Task: estimate the r2SCAN+rVV10 result for the reaction O-H* + Ru(PhEt)(Et-chd) → O-Ru(PhEt)(Et-chd·H)* (Ru(PhEt)(Et-chd) = (1-ethyl-1,4-cyclohexadiene)(ethylbenzene)ruthenium) at a full inhibitor layer of bis(dimethylamino)dimethylsilane (bound by SiMe2(NMe2)2 + H* → SiC4H12N* + C2H7N; 2.1 per nm²), less one molecule per cell, on amorphous SiO2 surface with an OH density of 4.1 nm⁻² (1.45 nm² surface unit cell) (remark: a spectator ligand has slipped on or left its metal; one patch of a glass that a learned potential made; the reference layer relaxed to a lower form; the slab has a lower form).
Answer: reacting H-C distance at the transition state 1.41 Å, reacting Ru-O distance at the transition state 2.35 Å, reacting O-H distance at the transition state 1.33 Å and reacting Ru-C distance at the transition state 2.17 Å

Task: estimate the r2SCAN+rVV10 result for the reaction O-H* + Ru(tmm)(CO)3 → O-Ru(CO)3(tmm·H)* (Ru(tmm)(CO)3 = tricarbonyl(trimethylenemethane)ruthenium) at a full inhibitor layer of pyridine (bound by pyridine + H* → C5H6N*; 1.4 per nm²) on amorphous TiO2 surface with an OH density of 4.1 nm⁻² (1.46 nm² surface unit cell) (remark: an unconfirmed saddle; one patch of a glass that a learned potential made; the reference layer relaxed to a lower form).
Answer: reacting H-C distance at the transition state 2.24 Å, reacting Ru-O distance at the transition state 2.69 Å, reacting O-H distance at the transition state 0.97 Å and reacting Ru-C distance at the transition state 3.09 Å

Q: What does r2SCAN+rVV10 give for the reaction N-H* + Ru(tmm)(CO)3 → N-Ru(CO)3(tmm·H)* (Ru(tmm)(CO)3 = tricarbonyl(trimethylenemethane)ruthenium) at a full inhibitor layer of benzenethiol (bound by PhSH + NH2* → C6H5S* + NH3; 3.4 per nm²), less one molecule per cell, on amorphous Si3N4 with 4.3 NH2 and 4.3 NH per 100 Å² of surface (1.16 nm² surface unit cell) (remark: one patch of a glass that a learned potential made; the slab has a lower form)?
A: The reacting H-C distance at the transition state is 1.43 Å, the reacting Ru-N distance at the transition state is 2.25 Å, the reacting N-H distance at the transition state is 1.29 Å and the reacting Ru-C distance at the transition state is 3.28 Å.

Q: What does r2SCAN+rVV10 give for the reaction O-H* + Ru(tmm)(CO)3 → O-Ru(CO)3(tmm·H)* (Ru(tmm)(CO)3 = tricarbonyl(trimethylenemethane)ruthenium) at a full inhibitor layer of acetylacetone (enol) (bound by Hacac + OH* → C5H7O2* + H2O; 3.0 per nm²), less one molecule per cell, on hydroxylated m-ZrO2(-111) with 4.5 × 10¹⁴ bridging OH/cm² (1.33 nm² surface unit cell) (remark: the reference layer relaxed to a lower form)?
A: The reacting H-C distance at the transition state is 1.25 Å, the reacting Ru-O distance at the transition state is 3.06 Å, the reacting O-H distance at the transition state is 1.46 Å and the reacting Ru-C distance at the transition state is 2.64 Å.

Task: estimate the r2SCAN+rVV10 result for the reaction O-H* + Ru(tmm)(CO)3 → O-Ru(CO)3(tmm·H)* (Ru(tmm)(CO)3 = tricarbonyl(trimethylenemethane)ruthenium) at a full inhibitor layer of bis(dimethylamino)dimethylsilane (bound by SiMe2(NMe2)2 + H* → SiC4H12N* + C2H7N; 1.8 per nm²) on amorphous Al2O3 surface with an OH density of 7.2 nm⁻² (1.11 nm² surface unit cell) (remark: an unconfirmed saddle; one patch of a glass that a learned potential made; the slab has a lower form).
Answer: reacting H-C distance at the transition state 1.34 Å, reacting Ru-O distance at the transition state 2.12 Å, reacting O-H distance at the transition state 1.24 Å and reacting Ru-C distance at the transition state 3.28 Å